| Compound | Space group | System | Theory | Remark | Result |
|---|---|---|---|---|---|
| hexagonal yttrium monoaluminate | P6₃/mmc, #194 | [11̄00] axis strained uniaxially by -2.4% | MACE-MPA-0+D3(BJ) (machine-learned potential) | - | energy relative to the unstrained cell 3.277 meV/atom; uniaxial stress, positive in tension -3.668 GPa |
| HfSi₂O₆ | C222, #21 | [010] axis strained uniaxially by -1% | MACE-MPA-0+D3(BJ) (machine-learned potential) | - | energy relative to the unstrained cell 0.360 meV/atom; uniaxial stress, positive in tension -0.671 GPa |
| ordered Mg₀.₂₅Zn₀.₇₅O | Amm2, #38 | [010] axis strained uniaxially by -0.8% | DFT (r2SCAN) | - | energy relative to the unstrained cell 0.279 meV/atom; uniaxial stress, positive in tension -0.911 GPa |
| scandium indium gallium nitride (ScIn₂GaN₄) | Cmmm, #65 | under uniaxial strain of +2.25% in the [001] direction, other dimensions fixed | DFT (PBE) | - | energy relative to the unstrained cell 4.180 meV/atom; uniaxial stress, positive in tension 5.222 GPa |
| cadmium mercury telluride (Cd₂HgTe₃) | C222, #21 | biaxial ε∥ = +1%, (001) plane | PET-OMAD-S (machine-learned potential) | - | energy relative to the unstrained cell 0.675 meV/atom; mean in-plane stress, positive in tension 0.324 GPa |
| Al5As4Sb | R3m | +1.6% uniaxial strain along [0001], other dimensions held | GFN1-xTB (tight binding) | - | energy relative to the unstrained cell 2.090 meV/atom; uniaxial stress, positive in tension 1.807 GPa |
| FeOF | Pmn21 | -3.6% biaxial strain in the (001) plane, other dimensions held | DFT (r2SCAN) | doubtful | energy relative to the unstrained cell 33.96 meV/atom |
| titanium nickel silicide (TiNiSi) | F4̄3m, #216 | [111] axis strained uniaxially by -0.8% | DFT (PBEsol) | - | energy relative to the unstrained cell 0.921 meV/atom; uniaxial stress, positive in tension -2.196 GPa |
| potassium zirconium tungsten oxide (K₂ZrWO₆) | P4/mmm, #123 | +3% shear, axes [110] and [001] | PET-OMat-S (machine-learned potential) | - | energy relative to the unstrained cell 2.862 meV/atom; shear stress 2.231 GPa |
| GeSi5N8 | Pm | +3% uniaxial strain along [010], other dimensions held | DFT (PBE) | doubtful | energy relative to the unstrained cell 14.38 meV/atom |
| Ta-Ru compound Ta₃Ru₂ | P4/mmm, #123 | (100)-plane biaxial strain: +1%, cell clamped out of plane | PET-MAD-S 1.6 (machine-learned potential) | - | energy relative to the unstrained cell 4.151 meV/atom; mean in-plane stress, positive in tension 4.031 GPa |
| ordered Ta₀.₂₅Nb₀.₇₅P | C2, #5 | [100] axis strained uniaxially by -1.5% | rev-vdW-DF2 | - | energy relative to the unstrained cell 4.320 meV/atom; uniaxial stress, positive in tension -5.884 GPa |
| SiGe3C4 | P-43m | +2% uniaxial strain along [001], other dimensions held | GFN1-xTB (tight binding) | - | energy relative to the unstrained cell 4.226 meV/atom; uniaxial stress, positive in tension 5.561 GPa |
| ReSSe | P1̄, #2 | biaxial ε∥ = -2%, (001) plane | PET-OMat-S+D3(BJ) (machine-learned potential) | - | energy relative to the unstrained cell 13.76 meV/atom; mean in-plane stress, positive in tension -5.788 GPa |
| Al₄P₂BiSb | Pmm2, #25 | [010] axis strained uniaxially by -2.4% | PBE+D3(BJ) | - | energy relative to the unstrained cell 4.515 meV/atom; uniaxial stress, positive in tension -2.423 GPa |
| marcasite iron disulphide | - | biaxial ε∥ = +1.5%, (001) plane | PET-OMat-S (machine-learned potential) | - | energy relative to the unstrained cell 5.925 meV/atom; mean in-plane stress, positive in tension 4.467 GPa |
| TlCl | Fm-3m | +2.25% uniaxial strain along [001], other dimensions held | PET-OMAD-S (machine-learned potential) | - | energy relative to the unstrained cell 2.268 meV/atom; uniaxial stress, positive in tension 0.965 GPa |
| ordered GeS₀.₂₅Te₀.₇₅ | Pm, #6 | [001] axis strained uniaxially by +2% | rev-vdW-DF2 | - | energy relative to the unstrained cell 2.186 meV/atom; uniaxial stress, positive in tension 1.337 GPa |
| zinc-blende indium(III) phosphide | F4̄3m, #216 | biaxial ε∥ = +1%, (001) plane | PBE+D3 | - | energy relative to the unstrained cell 1.324 meV/atom; mean in-plane stress, positive in tension 0.805 GPa |
| copper zinc arsenide (CuZnAs) | F4̄3m, #216 | (001)-plane biaxial strain: +2%, cell clamped out of plane | PET-MAD-S 1.6 (machine-learned potential) | - | energy relative to the unstrained cell 7.095 meV/atom; mean in-plane stress, positive in tension 3.277 GPa |
| Ga₂In₂P₃As | R3m, #160 | under uniaxial strain of +3% in the [0001] direction, other dimensions fixed | GFN1-xTB (tight binding) | - | energy relative to the unstrained cell 8.568 meV/atom; uniaxial stress, positive in tension 3.680 GPa |
| yttrium scandium indium nitride (YSc₄InN₆) | Cm, #8 | +3.6% shear, axes [010] and [001] | PET-OMat-S (machine-learned potential) | - | energy relative to the unstrained cell 6.206 meV/atom; shear stress 4.455 GPa |
| sodium manganese hydride (NaMnH₃) | Pm3̄m, #221 | biaxial ε∥ = +0.75%, (111) plane | SevenNet-0 (machine-learned potential) | not the ground state | energy relative to the unstrained cell 0.293 meV/atom; mean in-plane stress, positive in tension 0.685 GPa |
| ordered Ta₀.₅Nb₀.₅Al₃ | C2/m, #12 | biaxial ε∥ = +3.6%, (001) plane | PET-MAD-S 1.6 (machine-learned potential) | - | energy relative to the unstrained cell 31.21 meV/atom; mean in-plane stress, positive in tension 8.327 GPa |
| TaCo3 | R-3m | +4.5% uniaxial strain along [0001], other dimensions held | EAM (force field) | - | energy relative to the unstrained cell 24.70 meV/atom; uniaxial stress, positive in tension 13.76 GPa |
| ordered MoSe₁.₅Te₀.₅ | P3m1, #156 | (0001)-plane biaxial strain: +1.5%, cell clamped out of plane | PET-OMat-S+D3(BJ) (machine-learned potential) | - | energy relative to the unstrained cell 5.998 meV/atom; mean in-plane stress, positive in tension 2.990 GPa |
| zirconium tin selenide (ZrSnSe₄) | - | two-dimensional structure, isotropic in-plane strain of +2.4% | PET-OMat-S (machine-learned potential) | - | energy relative to the unstrained cell 9.643 meV/atom; mean in-plane stress, positive in tension 1.414 N/m |
| rhombohedral Sb | R-3m | +2% biaxial strain in the (0001) plane | DFT (PBE) | - | energy relative to the unstrained cell 6.809 meV/atom; mean in-plane stress, positive in tension 1.728 GPa |
| CuCrS₂ (copper chromium disulfide) | R3̄m, #166 | under uniaxial strain of -3% in the [0001] direction, other dimensions fixed | MACE-MPA-0 (machine-learned potential) | - | energy relative to the unstrained cell 14.54 meV/atom; uniaxial stress, positive in tension -8.650 GPa |
| tantalum chromium phosphide (TaCrP₈) | C2, #5 | biaxial ε∥ = -1%, (001) plane | PET-OMat-S (machine-learned potential) | - | energy relative to the unstrained cell 3.467 meV/atom; mean in-plane stress, positive in tension -3.448 GPa |
| InGa4P3As2 | R3m | +3% uniaxial strain along [0001] | GFN1-xTB (tight binding) | - | energy relative to the unstrained cell 7.014 meV/atom; uniaxial stress, positive in tension 3.203 GPa |
| MoReS₂Se₂ | - | two-dimensional structure, isotropic in-plane strain of +0.5% | PET-MAD-S 1.6 (machine-learned potential) | - | energy relative to the unstrained cell 0.521 meV/atom; mean in-plane stress, positive in tension 0.547 N/m |